We ran rev-vdW-DF2 on a single Ti-for-Ni substitution 4.2 Å under the mixed Al–Ni termination of NiAl(110) and found that its height of Ti above the clean surface's top atoms is -4.05 Å, its displacement of Ti from the lattice site is 0.11 Å, its distance from Ti to the nearest Al is 2.60 Å, its distance from Ti to the nearest Ni is 2.75 Å, its Bader charge of Ti is 0.78 e and its largest displacement of a host atom is 0.23 Å.
We ran rev-vdW-DF2 on the NiSi(010) slab with one Ti atom substituted at the Ni site 3.3 Å below its Ni/Si-terminated surface (indexed with b < a < c) and found that its height of Ti above the clean surface's top atoms is -3.19 Å, its displacement of Ti from the lattice site is 0.28 Å, its distance from Ti to the nearest Si is 2.44 Å, its distance from Ti to the nearest Ni is 2.59 Å, its Bader charge of Ti is 1.10 e and its largest displacement of a host atom is 0.36 Å.
We ran rev-vdW-DF2 on a single Ti dopant replacing a host atom 5.4 Å under the Cu(100) surface and found that its height of Ti above the clean surface's top atoms is -5.31 Å, its displacement of Ti from the lattice site is 0.05 Å, its distance from Ti to the nearest Cu is 2.57 Å, its Bader charge of Ti is 1.22 e and its largest displacement of a host atom is 0.14 Å.
When the Al3Sc(111) slab with one Ti atom substituted at the Al site 4.9 Å below its Al/Sc-terminated surface is calculated with rev-vdW-DF2, the height of Ti above the clean surface's top atoms is -4.89 Å, the displacement of Ti from the lattice site is 0.03 Å, the distance from Ti to the nearest Al is 2.83 Å, the distance from Ti to the nearest Sc is 2.93 Å, the Bader charge of Ti is 0.58 e and the largest displacement of a host atom is 0.10 Å.
When stepped Mo(321) with one Mo atom at a depth of 2.3 Å replaced by Ti is calculated with rev-vdW-DF2, the height of Ti above the clean surface's top atoms is -2.34 Å, the displacement of Ti from the lattice site is 0.02 Å, the distance from Ti to the nearest Mo is 2.57 Å, the Bader charge of Ti is 1.06 e and the largest displacement of a host atom is 0.06 Å.
When Ti in place of one Mo atom 5.0 Å below the Si-terminated tetragonal MoSi2(112) surface is calculated with rev-vdW-DF2, the height of Ti above the clean surface's top atoms is -5.04 Å, the displacement of Ti from the lattice site is 0.01 Å, the distance from Ti to the nearest Si is 2.57 Å, the Bader charge of Ti is 1.06 e and the largest displacement of a host atom is 0.04 Å.
We ran rev-vdW-DF2 on stepped Ru(10-15) with one Ru atom at a depth of 3.9 Å replaced by Ti and found that its height of Ti above the clean surface's top atoms is -3.85 Å, its displacement of Ti from the lattice site is 0.04 Å, its distance from Ti to the nearest Ru is 2.65 Å, its Bader charge of Ti is 1.29 e and its largest displacement of a host atom is 0.05 Å.
We ran rev-vdW-DF2 on stepped Rh(211) with one Rh atom at a depth of 4.5 Å replaced by Ti and found that its height of Ti above the clean surface's top atoms is -4.55 Å, its displacement of Ti from the lattice site is 0.01 Å, its distance from Ti to the nearest Rh is 2.66 Å, its Bader charge of Ti is 1.38 e and its largest displacement of a host atom is 0.04 Å.
When Nb(110) with one top-layer Nb atom replaced by Ti is calculated with rev-vdW-DF2, the height of Ti above the clean surface's top atoms is -0.03 Å, the displacement of Ti from the lattice site is 0.03 Å, the distance from Ti to the nearest Nb is 2.76 Å, the Bader charge of Ti is 0.61 e and the largest displacement of a host atom is 0.05 Å.
We ran rev-vdW-DF2 on substitutional Ti at a top-layer Si site of the Si-terminated IrSi(011) surface (indexed with b < a < c) and found that its height of Ti above the clean surface's top atoms is 0.38 Å, its displacement of Ti from the lattice site is 0.40 Å, its distance from Ti to the nearest Ir is 2.49 Å, its distance from Ti to the nearest Si is 2.76 Å, its Bader charge of Ti is 1.29 e and its largest displacement of a host atom is 0.21 Å.
We ran rev-vdW-DF2 on a single Ti-for-Ru substitution 2.1 Å under the mixed Al–Ru termination of RuAl(110) and found that its height of Ti above the clean surface's top atoms is -1.75 Å, its displacement of Ti from the lattice site is 0.37 Å, its distance from Ti to the nearest Ru is 2.43 Å, its distance from Ti to the nearest Al is 2.72 Å, its Bader charge of Ti is 1.11 e and its largest displacement of a host atom is 0.46 Å.
We ran rev-vdW-DF2 on Si-terminated NbSi2(10-12) with one Nb atom 4.1 Å below the surface replaced by Ti and found that its height of Ti above the clean surface's top atoms is -4.15 Å, its displacement of Ti from the lattice site is 0.01 Å, its distance from Ti to the nearest Si is 2.59 Å, its Bader charge of Ti is 1.13 e and its largest displacement of a host atom is 0.05 Å.
When Ti in place of one Si atom 0.5 Å below the Si/Ti-terminated C54-TiSi2(131) surface (axes chosen so that a < b < c) is calculated with rev-vdW-DF2, the height of Ti above the clean surface's top atoms is -0.43 Å, the displacement of Ti from the lattice site is 0.30 Å, the distance from Ti to the nearest Si is 2.52 Å, the distance from Ti to the nearest Ti is 2.69 Å, the Bader charge of Ti is 0.93 e and the largest displacement of a host atom is 0.25 Å.
When Ti_Al in IrAl(110) (top surface layer, Al/Ir-terminated) is calculated with rev-vdW-DF2, the height of Ti above the clean surface's top atoms is -0.06 Å, the displacement of Ti from the lattice site is 0.06 Å, the distance from Ti to the nearest Ir is 2.64 Å, the distance from Ti to the nearest Al is 2.98 Å, the Bader charge of Ti is 1.40 e and the largest displacement of a host atom is 0.09 Å.
When Ti in place of one Ta atom 3.3 Å below the Si-terminated TaSi2(10-12) surface is calculated with rev-vdW-DF2, the height of Ti above the clean surface's top atoms is -3.31 Å, the displacement of Ti from the lattice site is 0.01 Å, the distance from Ti to the nearest Si is 2.57 Å, the Bader charge of Ti is 1.13 e and the largest displacement of a host atom is 0.06 Å.